DFT results

crystal  case  theory  remark  direct multiphonon capture cross-section at 300 K (hole capture at charge 0) [cm²]
beta-silicon nitride  Pt dopant on a Si site, net spin 1 μB at charge +1 and 0 μB at charge 0  DD-r2SCAN + one-dimensional multiphonon theory with HSE06 coupling  a lower electronic state was found; depends on where the coupling is taken; such values missed their lab check badly, and real capture can be far faster  3.8e-17